Task: estimate the vdW-DF-C09 result for neutral interstitial copper (Cu_i) in rock-salt scandium arsenide (Sc-rich case, periodic cell with 32 atoms) (remark: doubtful: it includes the strain energy of another functional's geometry).
Answer: ΔE_f 0.94 eV

Q: What does DFT-LDA give for a zirconium substitutional on hafnium (Zr_Hf) (site 1 of 2) in Hf3Si3P8 (space group Imm2) (site fraction 1/6)?
A: The substitutional energy is -0.05 eV.

Q: What does MACE-MPA-0 (machine-learned potential) give for a sheet of SnPt2Se6?
A: The ΔE_f is -0.36 eV atom⁻¹.

Task: estimate the r²SCANh result for Na4Cl3F (space group Pm-3m).
Answer: calculated band gap E_g 6.60 eV